Computed values

Compound & System & Method & Remark & Shortest bond length Ir-Ir [Å] & Longest bond length Ir-Ir [Å] & Bond length Ir-C (to the adsorbate) [Å] \\
\hline
0.25 ML O(fcc)/Ir(111)-(2×2) & surface Ir atom (bonded to 9 Ir, and to C of the adsorbate; 1.2 Å below the adsorbate-free surface's top heavy atom) beside intact adsorbed hexafluoroacetylacetone (enol), coverage 0.98 per nm² & r2SCAN+rVV10 & a bond of the surface opens & 2.67 & 2.78 & 2.15 \\